Calculated properties

1. GaSeCl (Pmn21): r²SCAN+rVV10 exfoliation energy (E_exf) 13.3 meV/Å², exfoliation energy 46 meV/atom, monolayer E_vac − E_VBM 7.63 eV, single-layer electron affinity 4.23 eV, layer thickness between outermost atomic planes 5.32 Å
2. TmAgP2Se6 (P-31c): r²SCAN+rVV10 (remark: 4f levels left out) exfoliation energy (E_exf) 16.6 meV/Å², exfoliation energy 62 meV/atom, monolayer E_vac − E_VBM 6.00 eV, single-layer electron affinity 3.93 eV
3. W2N3 (P63/mmc): r²SCAN+rVV10 exfoliation energy (E_exf) 32.1 meV/Å², exfoliation energy 46 meV/atom, E_exf (lower-energy stacking) 39.3 meV/Å², Fermi-level DOS of the isolated layer 0.36 per eV per atom, work function of the layer 7.22 eV
4. Ba2MgGa (R3m): r²SCAN+rVV10 exfoliation energy (E_exf) 26.6 meV/Å², exfoliation energy 139 meV/atom, E_exf (lower-energy stacking) 28.0 meV/Å², Fermi-level DOS of the isolated layer 0.67 per eV per atom, work function of the layer 2.29 eV